Computed values

1. silver aluminum oxide (AgAlO₂) (#194): an optimally tuned hybrid (PBE-based) tuned fraction of short-range exact exchange 32.5 %, second central moment of the Wannier function used in the tuning procedure 0.94 Å²
2. barium monoxide (BaO) (#136): an optimally tuned hybrid (PBE-based) tuned fraction of short-range exact exchange 22.5 %, second central moment of the Wannier function used in the tuning procedure 2.16 Å²
3. Bi₃GaCs₆ (#11): an optimally tuned hybrid (PBE-based) tuned fraction of short-range exact exchange 28.0 %, second central moment of the Wannier function used in the tuning procedure 5.46 Å²
4. HfCuCsS₃ (#63): an optimally tuned hybrid (PBE-based) tuned fraction of short-range exact exchange 27.9 %, second central moment of the Wannier function used in the tuning procedure 2.70 Å²
5. rubidium polyphosphate (RbPO₃) (#63): an optimally tuned hybrid (PBE-based) tuned fraction of short-range exact exchange 36.9 %, second central moment of the Wannier function used in the tuning procedure 0.88 Å²
6. OsSbTe (P21/c): an optimally tuned hybrid (PBE-based) tuned fraction of short-range exact exchange 4.8 %, second central moment of the Wannier function used in the tuning procedure 2.68 Å²
7. SnMgY₂O₆ (#14): an optimally tuned hybrid (PBE-based) tuned fraction of short-range exact exchange 27.4 %, second central moment of the Wannier function used in the tuning procedure 1.10 Å²
8. TaScLuLiO₆ (#6): an optimally tuned hybrid (PBE-based) tuned fraction of short-range exact exchange 27.2 %, second central moment of the Wannier function used in the tuning procedure 1.08 Å²
9. AgCs₅S₂ (#14): an optimally tuned hybrid (PBE-based) tuned fraction of short-range exact exchange 34.0 %, second central moment of the Wannier function used in the tuning procedure 3.17 Å²
10. rhombohedral Sn₂K₂O₃: an optimally tuned hybrid (PBE-based) tuned fraction of short-range exact exchange 39.5 %, second central moment of the Wannier function used in the tuning procedure 4.03 Å²
11. TiHfS₆ (#2): an optimally tuned hybrid (PBE-based) tuned fraction of short-range exact exchange 20.1 %, second central moment of the Wannier function used in the tuning procedure 2.47 Å²